GGA-PBEsol run on BaMn2Ge2 (space group I4/mmm), (100) facet, d_slab = 8.1 Å finished: average DOS within approximately ±0.2 eV of the Fermi level = 0.635 states/eV per atom, electron spin polarization in an energy window around EF = -19.44 %, maximum local spin moment = 2.676 μ_B
PET-OMAD-S (machine-learned potential) run on Ta3NbS8 (space group Immm) (remark: doubtful: the cell is unstable against strain in DFT) finished: bulk elastic modulus = 118 GPa
PET-OMat-S (machine-learned potential) run on V2MoMn (space group Pmma) finished: GH = 82.54 GPa, Young's modulus (Voigt–Reuss–Hill average) = 219.8 GPa, Poisson's ratio (Hill) = 0.331, longitudinal acoustic velocity (polycrystalline average) = 6.425 km s⁻¹, aggregate shear-wave velocity VS = 3.227 km s⁻¹, elastic-constant Debye temperature TD = 455.5 K
rVV10 run on NbMo3Se6Te2 (space group P1), Br on the Te site (BrTe) (next to 1 Mo and 2 Nb), site fraction 1/4 (remark: doubtful: it relaxed to a cell whose proportions differ from the given one's by over 8%) finished: average DOS within approximately ±0.4 eV of the Fermi level = 0.235 states/eV per atom
mBEEF run on SnTaNbO6 (space group Cm), (010) surface, 7.7 Å film (remark: doubtful: it includes the strain energy of another functional's geometry) finished: surface energy per unit area = 0.42 J/m²
GGA-PBEsol run on ZrCo2P2 (space group P-3m1), (11-20) facet, d_slab = 3.6 Å finished: vacuum work function = 4.46 eV
PBEsol+DMFT run on Cu8Al15NiO32 (space group R-3m) finished: largest persistent d-electron local moment in the paramagnet = 0.978 μ_B, maximum instantaneous local moment of a d shell = 1.360 μ_B
HSE06 hybrid DFT run on Ge6S3Se2Te (space group Cm), Al on the Ge site (AlGe) (next to 4 S, 1 Se and 1 Te), 8.33% Al doping finished: calculated largest spacing between adjacent energy levels near the Fermi level = 0.492 eV, calculated electronic gap between occupied and empty levels = 0.000 eV